First-principles data

TiN (100), bare, reaction [C3H3N2]* + Ru(tmm)(CO)3 → [C3H3N2]Ru(tmm)(CO)2* + CO (Ru(tmm)(CO)3 = tricarbonyl(trimethylenemethane)ruthenium) at a full inhibitor layer of imidazole (bound by imidazole → C3H3N2* + ½ H2; 3.9 per nm²), 1.78 nm² cell, gas at 10 Pa | transition-state theory on r2SCAN+rVV10 (remark: not checked against measurements; a higher saddle may lie on the way; from a constrained structure, not a true saddle; its electronic state is in doubt; other bonds change too; the top may be a constrained point on the way into the layer; with estimated vibrations) | log10 of the net turnover frequency in s⁻¹ at 150 °C, neglecting competing reactions: -13.9 | log10 of the net turnover frequency in s⁻¹ at 250 °C, neglecting competing reactions: -11.7 | log10 of the net turnover frequency in s⁻¹ at 350 °C, neglecting competing reactions: -10.2